First-principles data

monoclinic Mg<sub>3</sub>Cd<sub>4</sub>HgSe<sub>8</sub> in Pm by revPBE+D3 => effective mass of electrons 0.12 mₑ
orthorhombic LaBiAl<sub>2</sub>O<sub>6</sub> in Imm2 by r²SCAN+rVV10 => effective mass of electrons 0.38 mₑ
PAsO4 in Pnma, -3% biaxial strain in the (100) plane, other dimensions held by LDA => effective mass of electrons 1.17 mₑ
cubic Si<sub>3</sub>N<sub>4</sub> by PBEsol+D3 => effective mass of electrons 0.37 mₑ; vs experimental value: Si3N4 (amorphous): electron mass 0.5 m_e (film, approximate value)
tetragonal ScGa<sub>2</sub>AlN<sub>4</sub> in P4mm by TPSS (remark: doubtful) => effective mass of electrons 0.27 mₑ
tetragonal LaLuAl<sub>2</sub>O<sub>6</sub> in I-42m, +1% uniaxial strain along [110] by r²SCAN+rVV10 => effective mass of electrons 0.71 mₑ
rhombohedral BaMgC<sub>2</sub>O<sub>6</sub> in R-3m, +0.75% biaxial strain in the (10-10) plane by r²SCAN => effective mass of electrons 0.92 mₑ
rock-salt MgS in Fm-3m, -1% biaxial strain in the (001) plane by GGA-PBEsol => effective mass of electrons 0.34 mₑ
orthorhombic SnSiO<sub>4</sub> in Pmmm, at 5 GPa by PBE+D3(BJ) => effective mass of electrons 0.25 mₑ
trigonal HfSiO<sub>4</sub> in P321 by LDA => effective mass of electrons 0.99 mₑ
tetragonal Pb<sub>2</sub>HfZrO<sub>6</sub> in P4/mmm, on the lattice of Pb2HfTiO6 by r²SCAN => effective mass of electrons 0.27 mₑ
BaSrTi2O6 in P4/mmm, +3% biaxial strain in the (001) plane by r²SCAN => effective mass of electrons 0.65 mₑ